When DyIrSi3 in I4mm is calculated with DFT-r2SCAN, the shear modulus G is 65.5 GPa, the elastic modulus (E) is 170 GPa, the Poisson's ratio is 0.30, the volumetric mass density is 8.59 g/cm^3, the bulk modulus (K) is 140 GPa and the Ranganathan–Ostoja-Starzewski anisotropy index is 0.06.
We ran r2SCAN+rVV10 on Ba₃SrS₄ in P4/mmm and found that its calculated E_g (direct) is 2.51 eV.
We ran DFT-r2SCAN on LaBiO₃ in C2/c and found that its elastic constant C44 is 22.8 GPa, its elastic constant C55 is 29.9 GPa, its elastic constant C66 is 14.3 GPa, its elastic constant C15 is 3.7 GPa, its elastic constant C25 is 7.6 GPa and its elastic constant C35 is -2.6 GPa.
When FrBrF₂ in R3̄m is calculated with DFT-r2SCAN, the hole effective mass in the ab plane is 8.8 m_e and the effective mass of holes in the c direction is 8.6 m_e.